Calculated properties

| compound | case | theory | remark | ⁶¹Ni A-tensor principal value (smallest in magnitude) [MHz] | nickel-61 hyperfine interaction tensor eigenvalue of second-largest magnitude [MHz] | largest-magnitude eigenvalue of the nickel-61 hyperfine coupling tensor [MHz] | core-polarization contribution to the ⁶¹Ni isotropic hyperfine coupling constant [MHz] |
|---|---|---|---|---|---|---|---|
| Si | B$_\text{Si}$-Ni$_\text{i}$ complex, charge 0, spin 1/2, about Cs symmetry, nucleus: Ni with 1 B at 2.10 Å and 7 Si at 2.44 to 2.77 Å, part of the defect and with the most spin | HSE06 | transition-metal guests' couplings missed their lab check; much of the isotropic part may be the PAW potential's error; the orbital term is left out, and may be large | -103 | 113 | 131 | 76.2 |